DFT results

## Br1 H2 Lu1, neutral vacant Br site in a sheet, 32 atoms per supercell
HSE12 results
electron affinity (EA): 3.14 eV